Calculated properties

Formula & System & Functional & Hirshfeld ρs(OH ligand) \\
\hline
gaseous La(NEtMe)2(OH)⁻ & doublet, anion of: bis(ethylmethylamido)(hydroxo)lanthanum & ωB97X-D3(BJ) & 0.01 \\